{"formula": "ordered Hf0.25Zr0.25Ti0.5O2", "sg": "#21", "xc": "DFT (PBE)", "remark": "doubtful: it includes the strain energy of another functional's geometry", "mixing enthalpy with respect to C222 HfTi3O8 and C222 HfZr3O8 [meV/atom]": 15.51}